First-principles data

With a fit to the RPA's screening (on r2SCAN's bands), we obtain for monoclinic Be2Ge2As3P [C2] an inverse range of the screening of 1.24 Å⁻¹.
Calculations on monoclinic TiNb5C5 [Cm] with DFT-r2SCAN yield a volume of 12 Å³/atom.
Calculations on the (100) surface of BaAu2Zn3 [C2/m] with DFT-r2SCAN yield a work function of 3.1 eV.
With DFT-r2SCAN, we obtain for the (116) face of tetragonal MgBeSn2P4 [I-4] (remark: may be polar) a surface energy of 0.9 J/m2.
With r2SCAN+U+rVV10, we obtain for Mn2CrSbO6 [R3] a shear modulus of 61 GPa and a Young's modulus of 164 GPa.
With DFT-r2SCAN, we obtain for tetragonal Pd13Hg3 [I4/mmm] a net magnetic moment of 0.0 μB/atom.
Calculations on monoclinic In2Te5 [C2/m] with r2SCAN+rVV10 yield a barrier to sliding of 4.02 meV/Å² and a barrier to sliding, at the harder gap if there are two of 4.02 meV/Å².
With DFT-r2SCAN, we obtain for the (116) face of tetragonal Pd5Ag2Sb [I4/mmm] a work function of 4.7 eV.